Calculated properties

HSE06 predicts that GaSbO3 in Pcca has an E_form of -1.55 eV/atom.
r²SCAN gives CaCoSiN in P4/nmm a minimum over directions of the phonon-limited resistivity ρ at 300 K (r2SCAN, with SOC correction if any) of 43.15 μΩ·cm.
r²SCAN predicts that the (11-1) surface plane of AsIO5 in Cc has a surface formation energy of 0.50 J m-2.
Boltzmann equation in r2SCAN, with P's mass set to 121.8 predicts that CaP in P-62m (temperature: 300, mass of: P, mass: 121.8) has an average lattice thermal conductivity at 300 K (BTE, r2SCAN) with the atomic mass of one element changed of 5.19 W/m-K, a lattice thermal conductivity along the most conductive direction at 300 K (BTE, r2SCAN, atomic mass of one element changed) of 5.28 W/m-K, a lowest directional κ_L at 300 K (r2SCAN, phonon BTE, mass of one element altered) of 5.01 W/m-K, a κ_lat anisotropy ratio (max/min) at 300 K from the r2SCAN phonon BTE with mass substitution on a single element of 1.05, a mean phonon thermal conductivity of the isotopically pure crystal at 300 K from the Boltzmann transport equation in r2SCAN, with the mass of one element altered of 5.21 W/m-K and a mean fractional linewidth ⟨Γ/ω⟩ at T = 300 K from the phonon BTE (r2SCAN, one element assigned a different mass) of 1.60 %.
r²SCAN predicts that CdTeO4 in Pbcn has a magnetic moment per atom of 0.00 μB/atom.
r²SCAN predicts that CuV2Te4 in C2/m has a spectral bandwidth of optical hyperbolicity of 0.00 eV, a C* of 3, a color coordinate L* of 68, a CIE a* of 2, a CIELAB b* of -1 and a minimum plasma frequency over polarization directions of 2.32 eV.
r2SCAN+rVV10 predicts that InSiS3 in P1 has an E_form of -0.71 eV/atom.
r²SCAN gives K3Au3Sb2 in R-3m a volumetric mass density of 6.46 g cm⁻³, an energy relative to competing phases of -29 meV per atom and a cohesive energy E_c of 2.79 eV/atom.
r²SCAN predicts that the (100) surface plane of BeSO4 in I-4 has an ionization energy of 9.10 eV.
r²SCAN gives Ti2V in I4/mmm an E_form of -0.01 eV/atom.
r2SCAN+rVV10 predicts that LaGeSe3 in P21/c has a magnetic moment per atom of 0.00 μB/atom.
Boltzmann equation in r2SCAN+rVV10, with Ca's mass set to 24.3 gives CaBeSn2As4 in I-4 (temperature: 300, mass of: Ca, mass: 24.3) a share of κ_lat due to interband phonon tunnelling at 300 K (r2SCAN, Boltzmann equation, mass substitution on one element) of 3.70 %, a four-phonon contribution to the total scattering rate of heat-carrying phonons at 300 K with one element's mass modified (BTE, r2SCAN) of 11.7 %, a mean free path above which phonons carry half of the heat at 300 K (Boltzmann transport equation, r²SCAN, altered mass for one element) of 13.3 nm, a κ_L along a at 300 K (BTE, r2SCAN, one element's mass modified) of 2.31 W/m-K, a b-direction κ_ph at 300 K from the Peierls–Boltzmann equation at the r²SCAN level, with one element assigned a different atomic mass of 2.31 W/m-K and a c-axis lattice thermal conductivity at 300 K from the Boltzmann transport equation in r2SCAN with the atomic mass of one element altered of 1.79 W/m-K.
r2SCAN+rVV10 predicts that KMgAs in P4/nmm has a B_0 of 32 GPa.
r2SCAN+D4 gives NbTe2 in P6_3mc an E_form of -0.55 eV/atom.
r2SCAN+rVV10 gives the (001) surface of Te2O5 in P21 a surface formation energy of 0.71 J m-2.
r²SCAN predicts that YGaN2 in Pmma has a volumetric mass density of 5.49 g cm⁻³ and a cohesive energy E_c of 5.14 eV/atom.